formula  symmetry  case  theory  result
1T-zirconium ditelluride  -  uniaxially strained by -1.6% along [1-100]  r²SCAN+D3(BJ)  near-Fermi-level density of states (DOS, window half-width ≈ 0.2 eV) 0.240 states/eV per atom; mean carrier speed at the Fermi energy 4.237 10⁵ m/s; strain energy 1.860 meV per atom; applied uniaxial stress (σ > 0 for tension) -1.200 GPa
trigonal CaCd5As4  P-3m1, no. 164  -  DFT (LDA)  near-Fermi-level density of states (DOS, window half-width ≈ 0.2 eV) 0.182 states/eV per atom
orthorhombic Cu2SbSn  Cmmm, no. 65  -  LAK  near-Fermi-level density of states (DOS, window half-width ≈ 0.2 eV) 0.377 states/eV per atom; mean carrier speed at the Fermi energy 10.68 10⁵ m/s
cubic TiNi2Al  Fm-3m, no. 225  -  DFT-r2SCAN  near-Fermi-level density of states (DOS, window half-width ≈ 0.2 eV) 0.815 states/eV per atom; mean carrier speed at the Fermi energy 3.240 10⁵ m/s